amorphous gallium zinc oxide with an atomic Ga:Zn ratio of 2:1, O atom (neighbours Ga at 1.90 Å (which has 4 O), Ga at 1.93 Å (5 O), Zn at 2.05 Å (6 O), Zn at 2.12 Å (4 O)), pristine, quenched model 1, 1 eV broadening, energies calibrated against the measured ZnO peak by LAK with a full core hole on r²SCAN geometries (remark: such values missed their lab check; a learned potential made the glass) => E_onset (O K-edge, σ = 0.25 Mb) 532.77 eV, intensity-weighted mean energy of the O K-edge absorption (528–548 eV) 538.85 eV, X-ray absorption peak energy Ep (O K edge, 1st of 4 peaks) 534.7 eV, position of the 2nd of 4 oxygen K-edge absorption peaks 537.0 eV, energy of the 3rd of 4 peaks in the O K-edge XAS spectrum 539.3 eV, position of the 4th of 4 absorption peaks at the O K edge 542.1 eV